Simulation summary

the gas-phase ion-pair formation e⁻ + SiH2(PH3) → SiH(PH3)⁺ + H⁻ + e⁻
functional: B2GP-PLYP-D3(BJ)//ωB97X-D3(BJ)
remark: not checked against measurements
0 K thermochemical threshold energy: 9.44 eV

amorphous Ga-Zn oxide (Ga:Zn = 1:5), Zn atom (bonded to 4 O; 2.75 Å from the defect) at interstitial H (charge -1; as H on metal; nearest metals Zn at 1.6 Å, Zn at 2.7 Å, Zn at 2.8 Å, Zn at 3.0 Å and Zn at 3.2 Å)
functional: r2SCAN
remark: not checked against measurements; a learned potential made the glass; usually not the lowest form at this charge; includes a lasting rearrangement of the glass; without the cell's charged background, about 0.2 eV higher per unit of positive charge; with the core hole its sign may differ
Zn 1s binding energy shift in the initial-state approximation, relative to the Zn mean in the pristine film: 0.24 eV
Zn 1s binding energy shift in the initial-state approximation, relative to the same atom without the defect: -0.03 eV

wurtzite ZnO in P63mc, F on O's site next to a vacancy of Zn, charge +1, spin 1, about Cs symmetry, nucleus: F with 3 Zn at 2.05 to 2.06 Å, part of the defect, 3.61 Å from the atom with the most spin
functional: PBEsol on HSE06 geometries
remark: in a test radical the isotropic part was over 25% off the all-electron value
isotropic part of the fluorine-19 hyperfine coupling: -1.23 MHz
anisotropic ¹⁹F hyperfine constant b (A∥ = a + 2b): 1.23 MHz

pristine Cu(111), reaction Hf(NO3)4 → HfN4O12* (with its ring open) at a full inhibitor layer of acetic acid (bound by AcOH → C2H3O2* + ½ H2; 6.7 per nm²), cell footprint 1.48 nm²
functional: optB88-vdW//r2SCAN+rVV10
remark: not checked against measurements; the inhibitors move aside, over an unknown barrier
reaction energy from the separated reactants to the adsorbed products: -1.03 eV

amorphous 5:1:6 indium-gallium-zinc oxide, O atom (bonded to 1 In, 1 Ga and 2 Zn; 2.85 Å from the defect) at interstitial H (charge +1; as a hydroxyl; nearest metals Zn at 2.6 Å, Ga at 2.7 Å, Zn at 2.8 Å, Zn at 2.8 Å and In at 2.9 Å)
functional: HSE06 on r2SCAN geometries
remark: such values missed their lab check; a learned potential made the glass
oxygen-17 quadrupolar coupling C_Q: 2.33 MHz

a-In-Zn-O (cation ratio In:Zn = 1:1), O atom (bonded to 4 In; 3.37 Å from the defect) at interstitial H (charge -1; as H on metal; nearest metals Zn at 1.6 Å, In at 1.9 Å, Zn at 2.4 Å, Zn at 2.7 Å and In at 2.8 Å)
functional: r2SCAN
remark: not checked against measurements; a learned potential made the glass; usually not the lowest form at this charge; without the cell's charged background, about 0.2 eV higher per unit of positive charge; with the core hole its sign may differ
O 1s binding energy shift in the initial-state approximation, relative to the O mean in the pristine film: -0.34 eV
O 1s binding energy shift in the initial-state approximation, relative to the same atom without the defect: -0.10 eV

polar orthorhombic (Pca21) Hf0.5Zr0.5O2 with Si on 6.25% of the cation sites, clamped to the polar phase's (001) plane at +1% biaxial strain, in its own lowest orientation, one quasi-random Hf15Zr15Si2O64 cell
functional: r2SCAN
remark: not checked against measurements
calculated bandgap energy (counting any defect levels): 4.55 eV

H3O⁺-promoted acid hydrolysis of the Si–N bond at the Si(OH)2-NH unit of the silicon nitride model ring Si(OH)2NH(SiH2NH)2 in water, extra explicit waters: 3, etchant: 1 M, mechanism: associative, path: alternative to the lowest found
functional: PBE0-D3(BJ)/SMD//B3LYP-D4
remark: this method missed its lab check; ωB97M-V's Si-N barriers are far below those from measured etch rates
Gibbs free energy of activation ΔG‡ at 25 °C for the greatest climb from the reactants or any previously reached minimum: 40.0 kJ/mol

Cl + Zr system (two neutral atoms in free space), most stable electronic state found, E = 0 for the dissociated atoms
functional: scalar-relativistic CCSD(T)
remark: not checked against measurements
interatomic potential energy U(r) at r = 0.8 Å: 295.4 eV
interatomic potential energy U(r) at r = 0.9 Å: 191.6 eV
interatomic potential energy U(r) at r = 1 Å: 124.0 eV
interatomic potential energy U(r) at r = 1.1 Å: 80.68 eV
interatomic potential energy U(r) at r = 1.2 Å: 53.16 eV
interatomic potential energy U(r) at r = 1.3 Å: 34.35 eV

amorphous Si3N4 with 4.3 NH2 and 4.3 NH per nm², reaction N-H* + Hf(NEtMe)4 → N-Hf(NEtMe)3* + HNEtMe (Hf(NEtMe)4 = tetrakis(ethylmethylamido)hafnium) at a full inhibitor layer of acetylacetone (enol) (bound by Hacac + NH2* → C5H7O2* + NH3; 3.4 per nm²), less one molecule per cell,, 1.16 nm² cell, gas at 10 Pa
functional: transition-state theory on rev-vdW-DF2//r2SCAN+rVV10
remark: not checked against measurements; crowded by its periodic images; from a constrained structure, not a true saddle; its edge-sharing tetrahedra may be unusually reactive; one patch of a glass that a learned potential made; the slab has a lower form; with estimated vibrations
log10(r_net / s⁻¹) per site at 150 °C, competing reactions neglected: -27.3
log10(r_net / s⁻¹) per site at 250 °C, competing reactions neglected: -22.9
log10(r_net / s⁻¹) per site at 350 °C, competing reactions neglected: -20.0

α-cristobalite SiO2(101) with 4.9 Si-CH3 per nm², C atom (in C2H6N; bonded to 3 H and N; 0.2 Å above the adsorbate-free surface's top heavy atom; one of 2 alike) of reacted Sn(NMe2)4 (split into C7H21N3Sn (with CH3 from the slab, with no bond to the surface) and C2H6N (on Si)), coverage 0.61 per nm²
functional: r2SCAN ΔSCF on r2SCAN+rVV10 geometries
remark: not checked against measurements; other products may be lower
C 1s XPS peak shift in binding energy, referenced to the C site bonded to 3 H and N in the gas-phase TDMASn precursor: -0.92 eV
C 1s XPS binding energy shift due to initial-state effects, relative to C attached to 3 H and N in tetrakis(dimethylamino)tin (TDMASn) vapor: -0.09 eV
final-state (screening) part of the C 1s shift (relative to C bonded to 3 H and N in gaseous Sn(NMe2)4): -0.83 eV

a-InGaZnO4 (cooling rate 270 K/ps), O atom (of a hydroxyl; neighbours In at 2.14 Å (which has 6 O), In at 2.45 Å (6 O); H at 0.970 Å; 0.97 Å from the defect) at interstitial H (charge -1; as a hydroxyl; nearest metals Zn at 2.5 Å, In at 2.7 Å, Ga at 2.9 Å, In at 3.0 Å and In at 3.0 Å)
functional: LAK on r2SCAN geometries
remark: such values missed their lab check; a learned potential made the glass; it may ionize in a larger cell; metals trap two of the electrons, and in HSE06 such forms are almost never as stable as charge +1
oxygen-17 quadrupolar coupling C_Q: -6.44 MHz
asymmetry parameter of the nuclear quadrupole interaction: 0.45

aqueous oxidation of the Ge-Ge bond of GeH(SiH3)2-GeH3 (a cluster model of SiGe) by peracetic acid, 3 additional explicit water molecules, 1 M etchant, single-step oxidation
functional: B3LYP-D4/C-PCM
remark: this method missed its lab check; B3LYP-D4 and ωB97M-V disagree, so the saddle may be misplaced; ωB97M-V's barriers for Ge and SiGe are far above those from measured etch rates
free energy rise between the two structures that determine the ωB97M-V barrier (25 °C): 121.7 kJ/mol

second intermediate in the aqueous cleavage of the Si-O bond of SiF3-OSiH3 (a cluster model of SiO2) by water (helped by NH4⁺), 3 further explicit waters, etchant at 1 mol/L, associative path; at this point: adduct
functional: ωB97M-V/SMD//B3LYP-D4
Si-O WBO (bond to leaving group): 0.66
IAO partial charge of the central Si: 2.01 e
charge of the departing O atom in the intrinsic atomic orbital basis: -1.02 e

bare AlN(10-10), surface Al atom (bonded to 3 N, and to O of the adsorbate; 0.1 Å below the adsorbate-free surface's top heavy atom) beside intact adsorbed MeOH, coverage 1.08 per nm²
functional: HSE06 ΔSCF on r2SCAN+rVV10 geometries
remark: its lab check passed, but had no case like this; at best metastable, as a reacted form is lower
aluminum 2p3/2 core-electron binding energy shift (ΔCEBE) from the same level in the substrate: 0.67 eV

4H-SiC in P63mc, Mn on Si's site, 4H polytype, quasi-cubic (k) Si site, charge +1, 2 unpaired electrons, no free-carrier scattering, 1e20 defects/cm³, averaged over directions
functional: r2SCAN + T-matrix and Boltzmann transport
remark: this method missed its lab check on dopants that give free carriers; the defect's scattering is probably a little low; leaves out scattering by the defect's spin or reorientation
lattice thermal conductivity at 300 K with a boundary scattering length of 20 nm: 25.4 W/m·K
lattice thermal conductivity at 300 K with a boundary scattering length of 100 nm: 55.8 W/m·K
lattice thermal conductivity at 300 K with a boundary scattering length of 1000 nm: 112 W/m·K

(100) face of β-ZrF4, reaction Zr(OiPr)* + F* + iPrOH(g) → Zr(OiPr)2* + HF(g) at a top Zr atom (originally bonded to 6 F), simulation cell with a 1.54 nm² cross-section parallel to the surface
functional: r2SCAN+rVV10
remark: not checked against measurements; a state may be metastable
reaction energy of the ligand's uptake: 0.15 eV

CCOH(ads) on Rh(211)
functional: rev-vdW-DF2
shortest C-Rh distance (adsorbate C, surface Rh): 2.01 angstrom
intra-adsorbate C–C bond length: 1.44 angstrom
C–O bond distance in the adsorbate: 1.36 angstrom
O–H bond distance in the adsorbate: 0.98 angstrom

monoclinic hafnium oxide in P21/c, #14, silver replacing hafnium, charge -3, atom: O with 2 Hf at 1.94 to 2.02 Å and 1 Ag at 2.25 Å, 2.3 Å from the defect
functional: PBEsol ΔSCF on r2SCAN geometries
remark: such values missed their lab check
O 1s core-level shift relative to the same site in the perfect crystal: -1.28 eV
O 1s BE shift referenced to the mean over O sites in the pristine host: -1.52 eV

SiO2 on Si0.75Ge0.25(001) strained to Si, O atom (bonded to 2 Si at 1.57 to 1.74 Å with an angle of 152°; 3.2 Å from the defect's centre; 2.2 Å into the amorphous SiO2 from the interface) at interstitial H (charge -1; 4.3 Å into the amorphous SiO2 from the interface) in a stack
functional: HSE06 ΔSCF
remark: atoms' shifts narrowly missed their lab check; one small model of the interface; the alloy is an ordered stand-in
defect-induced shift in the O 1s binding energy of the same atom: -2.22 eV

gas-phase reaction In(OtBu)3 + NH3 → In(NH2)(OtBu)2 + tBuOH
functional: ωB97M-V//PBE0-D3(BJ)
remark: not checked against measurements
reaction enthalpy at 298 K: 26.8 kJ/mol
Gibbs free energy of reaction at 298 K and 1 bar: 11 kJ/mol
Gibbs free energy of reaction at 500 K and 1 bar: -2 kJ/mol
Gibbs free energy of reaction at 700 K and 1 bar: -17 kJ/mol

Ru substituting for Mo in amorphous MoN, average over sites
functional: RPBE on r2SCAN geometries
remark: not checked against measurements; a learned potential made the glass; sites were chosen for an easy hop of the host's atom
barrier to jump into a neighbouring Mo vacancy: 1.10 eV

the gas-phase dissociative electron attachment e⁻ + WH2Cl4 → WH2Cl3⁻ + Cl
functional: CCSD(T)//ωB97X-D3(BJ)
remark: not checked against measurements
0 K thermochemical threshold energy: 0.37 eV

wurtzite gallium nitride, complex formed by boron replacing gallium and magnesium replacing gallium, charge -1, C1 symmetry, local vibrational mode: the highest of 8
functional: PBEsol at r2SCAN's lattice
harmonic frequency: 799 cm^-1

wurtzite-type GaN with calcium substituted on 4.17% and tantalum on 2.08% of the cation sites, cell and ions relaxed to zero stress, one Ga45Ca2TaN48 SQS cell, single ferroelectric domain
functional: LDA
remark: the same calculation in r2SCAN+rVV10 missed its lab check
piezoelectric charge constant d33: 3.6 pm/V
piezoelectric charge constant d31: -1.8 pm/V
piezoelectric charge constant d15: -3.7 pm/V
effective piezoelectric coefficient d33,f of a clamped film along c: 2.49 pm/V

Co(C2H4)Cl* fragmentation step giving CoCl* + C2H4* on a CoAl(110) slab with an Al/Co mixed termination
functional: r2SCAN+rVV10//rev-vdW-DF2
remark: the same calculation in rev-vdW-DF2 missed its lab check; the energy of spin polarization is rev-vdW-DF2's; may be too high, as its change with spin is borrowed; the slab's lower magnetic state isn't used
reaction barrier measured from the adsorbed reactant: 0.64 eV

(001)-oriented polar orthorhombic Hf0.5Zr0.5O2 (space group Pca2_1) between short-circuited (110)-oriented rhodium electrodes, 8 cation planes thick, ordered alloy, fcc Rh strained to fit the film, abrupt single-domain model, polarization counted from cubic fluorite, polarized from bottom to top, with one O moved from the film's outermost layer into the electrode at the bottom interface, one per 79 Å², neutral cell, planes counted from the interface that the polarization points away from
functional: r2SCAN+rVV10
remark: not checked against measurements; the moved atom left the layer that it was put in
layer-resolved density of states at E_F for cation layer 1: 0.063 per eV per cation
layer-resolved density of states at E_F for cation layer 2: 0.0046 per eV per cation
layer-resolved density of states at E_F for cation layer 3: 0.00026 per eV per cation
layer-resolved density of states at E_F for cation layer 4: 1.9e-05 per eV per cation
layer-resolved density of states at E_F for cation layer 5: 3.3e-05 per eV per cation
layer-resolved density of states at E_F for cation layer 6: 0.00043 per eV per cation

Si dangling bond (backed by three Si) near the interface of HfO2/SiO2 on Si(001) (model 2), 0.6 Å from the bottom SiO2/Si(001) interface (interface 4), on the Si side
functional: HSE06
remark: one site in one model; one charge is only metastable; this method failed its lab check
+1/0 trap level above the silicon valence band edge: -0.11 eV
(+1/0) charge transition level below the CBM of Si: 1.24 eV
+1/0 trap level above the valence band edge of amorphous HfO2: 2.63 eV
thermodynamic transition level (+1/0), energy below the conduction band minimum of amorphous HfO2: 2.93 eV
+1/0 trap level above the valence band edge of amorphous SiO2: 3.60 eV
thermodynamic transition level (+1/0), energy below the conduction band minimum of amorphous SiO2: 3.87 eV

slab model of the tetragonal ZrO2 (110) surface (P42/nmc, free-standing, 6 cation layers), clean surfaces, (1×2) surface unit cell, relaxed under symmetry constraints, indices of the 3.6 × 3.6 × 5.2 Å bulk cell
functional: r2SCAN on r2SCAN+rVV10 geometries
remark: not checked against measurements; keeps its phase only while its symmetry is held
surface energy (mean of both faces): 1.79 J/m²
total energy relative to the bulk m-phase (P21/c): 573.4 meV per cation
magnitude of the vacuum potential step across the slab: 0.00 eV

interstitial H near the SiO2/Si(110) interface, 3.4 Å from interface 2 into the Si, q = +1: bonded to 2 Si, q = -1: bonded to 1 Si
functional: HSE06
remark: one site in one model; a metastable level; its depth differs with its charge; this method missed its lab check; includes rebonding
optical (vertical) transition level ε_opt(+1→0) above the valence band edge of Si: 1.20 eV
reorganization energy in the final charge state, q = +1 → 0: 0.27 eV
optical (vertical) transition level ε_opt(0→+1) above the valence band edge of Si: 0.69 eV
reorganization energy in the final charge state, q = 0 → +1: 0.25 eV
offset ΔQ of the potential energy minima in the configuration coordinate diagram, +1/0: 6.1 amu^½ Å

pristine β-Ga2O3(010), reaction Ga* + ZrCl4(g) → [1 Zr in Ga's place, with 1 Cl adsorbed]* + GaCl3(g) at a top Ga atom (originally bonded to 3 O), simulation cell with a 1.37 nm² cross-section parallel to the surface
functional: rev-vdW-DF2//r2SCAN+rVV10
remark: not checked against measurements; the surface is metastable, as it has a lower form
energy change of the conversion reaction: -2.21 eV

Ge (Fd-3m) with As on 1.85% of the Ge sites (8.1×10²⁰ cm⁻³), periodic array of neutral dopants, at the undoped r2SCAN lattice, no spin-orbit coupling, conduction band edge taken at L
functional: HSE06 on r2SCAN geometries
remark: this method missed its lab check; the band edge that is followed isn't the host's outermost in this method
calculated Δ(E_C − E_V) on doping for the host-like band edges: -0.088 eV